DFT results

DFT (r2SCAN) predicts that Ta4ZnSi (space group I422) (remark: metallic, and in good metals electrons carry most of the heat) has a bulk over shear modulus of 1.55, a longitudinal sound speed of 5.36 km/s, a transverse sound speed of 3.16 km/s, a mean sound speed of 3.50 km/s, a Debye temperature of 412 K and a minimum lattice thermal conductivity of 1.0 W/(m K). r2SCAN+rVV10 gives C27H20Br2O3 (space group P1) a bulk over shear modulus of 2.97, a longitudinal sound speed of 3.24 km/s, a transverse sound speed of 1.56 km/s, a mean sound speed of 1.76 km/s, a Debye temperature of 239 K and a minimum lattice thermal conductivity of 0.74 W/(m K). r2SCAN+U predicts that LaYCr2O8 (space group I-4m2) has an electron mass (in the ab plane) of 24 m_e and an electron mass (along c) of 2.0 m_e. r2SCAN+U gives CuZnW2O8 (space group P1) a largest spin moment within a sphere of 0.74 μB. DFT (r2SCAN) predicts that RuPdPt14 (space group P4/mmm) has a states at the Fermi level per eV per atom of its element (Ru 4d) of 1.39, a states at the Fermi level per eV per atom of its element (Pd 4d) of 1.44 and a states at the Fermi level per eV per atom of its element (Pt 5d) of 1.49. r2SCAN+rVV10 gives Na3LiU2Te6 (space group C2/m) a band centre from the valence band top (filled shells, Te 5p) of -2.01 eV. DFT (r2SCAN) gives Ti6FeNi (space group I4/mmm) a states at the Fermi level per eV per atom of its element (Ti 3d) of 0.94, a states at the Fermi level per eV per atom of its element (Fe 3d) of 0.40 and a states at the Fermi level per eV per atom of its element (Ni 3d) of 0.48. DFT (r2SCAN) predicts that NbMnAs (space group P-62m) has a log moment slope with log volume of 1.33 and a hydrostatic bulk modulus of 149 GPa.